Calculated properties

amorphous In-Zn oxide (In:Zn = 1:1), random O atom, defect-free by r2SCAN with a full core hole (remark: such values missed their lab check; a learned potential made the glass) → E_centroid (O K-edge XAS, 528–548 eV, 1 eV broadening, calibrated to expt. ZnO peak, avg. of the 10 sites bonded to 2 In + 2 Zn) 538.45 eV, E_centroid (O K-edge XAS, 528–548 eV, 1 eV broadening, calibrated to expt. ZnO peak, avg. of the 9 sites bonded to 3 In + 1 Zn) 538.22 eV, O K-edge XAS centroid (528–548 eV, 1 eV broadening, calibrated to the measured ZnO peak, averaged over the 4 O sites bonded to 4 In) 538.08 eV, E_centroid (O K-edge XAS, 528–548 eV, 1 eV broadening, calibrated to expt. ZnO peak, avg. of the 4 sites bonded to 1 In + 3 Zn) 538.37 eV